Task: estimate the PBE0-D3(BJ) result for gaseous Zn(SiCl3)Cl.
Answer: Zn-Si bond length (central atom to ligand) 2.323 angstrom, Zn-Cl bond length (central atom to ligand) 2.085 angstrom, IAO atomic charge at the Zn centre 1.13 e and net Bader charge on the Zn center 0.72 e

Q: What does ωB97X-D3(BJ) give for gaseous Zn(SiMe3)2⁺ (doublet, cation of: bis(trimethylsilyl)zinc)?
A: The zinc–silicon distance (centre to ligand) is 2.508 angstrom and the ∠Si–Zn–Si is 179 degrees.

Q: What does PBE0-D3(BJ) give for gaseous Zn(SiMe3)2?
A: The Zn-Si bond length (central atom to ligand) is 2.398 angstrom, the IAO atomic charge at the Zn centre is 0.89 e and the net Bader charge on the Zn center is 0.22 e.